Crystal, Symmetry, System, Functional, Result
orthorhombic intermetallic Ti3Ir, Immm, 193Ir Mössbauer spectroscopy, DFT (r2SCAN), Ir Mössbauer ΔEQ 3.11 mm/s; iridium electric field gradient (Vzz) 20.0 ×10²¹ V/m²; asymmetry parameter of the electric field gradient at Ir 0.22
tetragonal intermetallic MnPtAu2, P4/mmm, 197Au Mössbauer spectroscopy, DFT (r2SCAN), Au Mössbauer ΔEQ 1.38 mm/s
tetragonal intermetallic Nb5Rh4Ir, P4/mmm, 193Ir Mössbauer spectroscopy, DFT (r2SCAN), Ir Mössbauer ΔEQ 0.79 mm/s; iridium electric field gradient (Vzz) 5.15 ×10²¹ V/m²; asymmetry parameter of the electric field gradient at Ir 0.00
orthorhombic Rb2AuBrF8, Immm, 197Au Mössbauer spectroscopy, DFT (r2SCAN), Au Mössbauer ΔEQ -2.00 mm/s; gold electric field gradient (Vzz) -18.6 ×10²¹ V/m²; asymmetry parameter of the electric field gradient at Au 0.27
tetragonal intermetallic Ta2RhAu, P4mm, 197Au Mössbauer spectroscopy, DFT (r2SCAN), Au Mössbauer ΔEQ -1.17 mm/s; gold electric field gradient (Vzz) -11.0 ×10²¹ V/m²; asymmetry parameter of the electric field gradient at Au 0.00
tetragonal CaIr4Ge6 (calcium iridium germanide), I-42m, 193Ir Mössbauer spectroscopy, DFT (r2SCAN), Ir Mössbauer ΔEQ 1.50 mm/s; iridium electric field gradient (Vzz) 9.67 ×10²¹ V/m²; asymmetry parameter of the electric field gradient at Ir 0.17
AuGa2Se4, P-42m, 197Au Mössbauer spectrum, r2SCAN+rVV10, Au Mössbauer ΔEQ -0.84 mm/s; gold electric field gradient (Vzz) -7.96 ×10²¹ V/m²; asymmetry parameter of the electric field gradient at Au 0.00
orthorhombic Sc3RuIr2Ge3 (scandium ruthenium iridium germanide), Amm2, 193Ir Mössbauer spectroscopy, DFT (r2SCAN), Ir Mössbauer ΔEQ 2.59 mm/s; iridium electric field gradient (Vzz) 16.4 ×10²¹ V/m²; asymmetry parameter of the electric field gradient at Ir 0.38
AgAuSe, Cc, 197Au Mössbauer spectrum, r2SCAN+rVV10, Au Mössbauer ΔEQ -4.40 mm/s; gold electric field gradient (Vzz) -41.3 ×10²¹ V/m²; asymmetry parameter of the electric field gradient at Au 0.14
tetragonal intermetallic TiPt2Au, P4/mmm, 197Au Mössbauer spectroscopy, DFT (r2SCAN), Au Mössbauer ΔEQ 1.55 mm/s; gold electric field gradient (Vzz) 14.6 ×10²¹ V/m²; asymmetry parameter of the electric field gradient at Au 0.00
cubic Ta3IrAl2C (tantalum iridium aluminum carbide), Fd-3m, 193Ir Mössbauer spectroscopy, DFT (r2SCAN), Ir Mössbauer ΔEQ -1.57 mm/s; iridium electric field gradient (Vzz) -10.2 ×10²¹ V/m²; asymmetry parameter of the electric field gradient at Ir 0.00
rhombohedral Zr2Ir3Si (zirconium iridium silicide), R-3m, 193Ir Mössbauer spectroscopy, DFT (r2SCAN), Ir Mössbauer ΔEQ -2.35 mm/s; iridium electric field gradient (Vzz) -14.6 ×10²¹ V/m²; asymmetry parameter of the electric field gradient at Ir 0.50
rhombohedral Na2AuInI6 (sodium gold indium iodide), R3, 197Au Mössbauer spectroscopy, r2SCAN+rVV10, Au Mössbauer ΔEQ 4.10 mm/s; gold electric field gradient (Vzz) 38.7 ×10²¹ V/m²; asymmetry parameter of the electric field gradient at Au 0.00
RhCu5Au2, I4/mmm, 197Au Mössbauer spectrum, DFT (r2SCAN), Au Mössbauer ΔEQ 0.82 mm/s; gold electric field gradient (Vzz) 7.73 ×10²¹ V/m²; asymmetry parameter of the electric field gradient at Au 0.00
monoclinic intermetallic Pd3Au2Al2, C2/m, 197Au Mössbauer spectroscopy, DFT (r2SCAN), Au Mössbauer ΔEQ 1.72 mm/s; gold electric field gradient (Vzz) 14.8 ×10²¹ V/m²; asymmetry parameter of the electric field gradient at Au 0.79
Au2Zn4Sn, P42/mnm, 197Au Mössbauer spectrum, DFT (r2SCAN), Au Mössbauer ΔEQ -2.31 mm/s; gold electric field gradient (Vzz) -21.7 ×10²¹ V/m²; asymmetry parameter of the electric field gradient at Au 0.17
RbFe2AuI8, C2/m, 197Au Mössbauer spectrum, r2SCAN+rVV10, Au Mössbauer ΔEQ -1.74 mm/s; gold electric field gradient (Vzz) -16.0 ×10²¹ V/m²; asymmetry parameter of the electric field gradient at Au 0.41
Ni2Ir, P-3m1, 193Ir Mössbauer spectrum, DFT (r2SCAN), Ir Mössbauer ΔEQ 1.20 mm/s; iridium electric field gradient (Vzz) 7.79 ×10²¹ V/m²; asymmetry parameter of the electric field gradient at Ir 0.00
tetragonal intermetallic Pd5Au2Ga, I4/mmm, 197Au Mössbauer spectroscopy, DFT (r2SCAN), Au Mössbauer ΔEQ 0.18 mm/s; gold electric field gradient (Vzz) 1.74 ×10²¹ V/m²; asymmetry parameter of the electric field gradient at Au 0.00
orthorhombic intermetallic IrIn2Sn, Cmcm, 193Ir Mössbauer spectroscopy, DFT (r2SCAN), Ir Mössbauer ΔEQ 1.24 mm/s; iridium electric field gradient (Vzz) 7.30 ×10²¹ V/m²; asymmetry parameter of the electric field gradient at Ir 0.81
Ni3Au2Sn2, R-3m, 197Au Mössbauer spectrum, DFT (r2SCAN), Au Mössbauer ΔEQ -1.05 mm/s; gold electric field gradient (Vzz) -9.92 ×10²¹ V/m²; asymmetry parameter of the electric field gradient at Au 0.00
orthorhombic intermetallic Pd5AuBi2, Pmma, 197Au Mössbauer spectroscopy, DFT (r2SCAN), Au Mössbauer ΔEQ 0.17 mm/s; gold electric field gradient (Vzz) 1.60 ×10²¹ V/m²; asymmetry parameter of the electric field gradient at Au 0.28
Cu3Au3Zn, P63/m, 197Au Mössbauer spectrum, DFT (r2SCAN), Au Mössbauer ΔEQ -0.49 mm/s; gold electric field gradient (Vzz) -4.52 ×10²¹ V/m²; asymmetry parameter of the electric field gradient at Au 0.39
tetragonal Ag2AuGeSe4, I-4, 197Au Mössbauer spectroscopy, r2SCAN+rVV10, Au Mössbauer ΔEQ -0.39 mm/s; gold electric field gradient (Vzz) -3.68 ×10²¹ V/m²; asymmetry parameter of the electric field gradient at Au 0.00